Calculated properties

| compound | space group | system | functional | remark | result |
|---|---|---|---|---|---|
| MnZnAl4Te8 | P1 | neutral Al interstitial, 28-atom cell | LDA | - | net spin magnetization integrated over the cell 9 Bohr magnetons; maximum local spin moment 4.258 Bohr magnetons |
| HfO₈TiZr₂ | Cmmm | N incorporated on the O sublattice (NO) (next to 1 Hf and 2 Zr), 1 in every 16 substituted | r²SCANh | doubtful | calculated largest gap near E_F 2.172 eV |
| BN | P6̄m2 | neutral B self-interstitial (Bᵢ), in the boron-rich limit, using a cell of 36 atoms | LDA | doubtful: it includes the strain energy of another functional's geometry | formation energy E_f 5.94 eV |
| AlIn₂N₃ | Cmc2₁ | (100) facet, film 15.3 angstroms in thickness | SevenNet-l3i5 (machine-learned potential) | - | specific surface energy 1.31 J/m2 |